HSEsol run on CsRb2KH4 in Cmmm finished: computed band gap Eg = 3.3 eV
r2SCAN meta-GGA run on Hf4AuC2S in P-6m2 finished: density of states within about 0.2 eV of the Fermi energy = 0.517 states/eV per atom
r2SCAN meta-GGA run on CsKH2I4 in I422 finished: enthalpy of formation = -1.0 eV atom⁻¹
DFT-LDA run on Ca2Se3 in I41md finished: computed band gap Eg = 0.0 eV